First-principles data

With linear response in r2SCAN, we obtain for Nb2CuSi2 (space group Immm) an electron-phonon coupling λ of 0.37.

Calculations on Mg4In5Ga (space group P-1, #2) with linear response in r2SCAN yield an electron-phonon coupling λ of 0.61.

With linear response in r2SCAN, we obtain for Nb5Ge (space group Cmmm, #65) an electron-phonon coupling λ of 0.56.

Calculations on YZr4N4 (space group C2/m, #12) with linear response in PBEsol yield an electron-phonon coupling λ of 0.52.

With linear response in r2SCAN, we obtain for Sc3S4 (space group I4/mmm, #139) an electron-phonon coupling λ of 0.26.

With linear response in r2SCAN, we obtain for Li5Sr2Al5 (space group P-6m2, #187) (spin-orbit: if heavy) an electron-phonon coupling λ of 0.26.

Calculations on D022 HfAl3 with linear response in r2SCAN yield an electron-phonon coupling λ of 0.21.

Calculations on Sc2Ni2Zn (space group Immm, #71) with linear response in r2SCAN yield an electron-phonon coupling λ of 0.33.

Calculations on TiAl3-type HfGa3 with linear response in r2SCAN yield an electron-phonon coupling λ of 0.30.

With linear response in r2SCAN, we obtain for Ca3Al2Ge2 (space group Immm) an electron-phonon coupling λ of 0.28.

With linear response in r2SCAN, we obtain for NaBaSi (space group Cmcm, #63) an electron-phonon coupling λ of 0.24.

With linear response in r2SCAN, we obtain for Ba2Nb5O9 (space group P4/mmm, #123) an electron-phonon coupling λ of 0.21.

Calculations on ErMgAg (space group P-62m, #189) with linear response in r2SCAN yield an electron-phonon coupling λ of 0.43.

With linear response in r2SCAN, we obtain for CrB-type ScSi an electron-phonon coupling λ of 0.24.

With linear response in r2SCAN, we obtain for CaRhIn (space group Pnma) an electron-phonon coupling λ of 0.32.

Calculations on L12 Zr3In with linear response in r2SCAN yield an electron-phonon coupling λ of 0.42.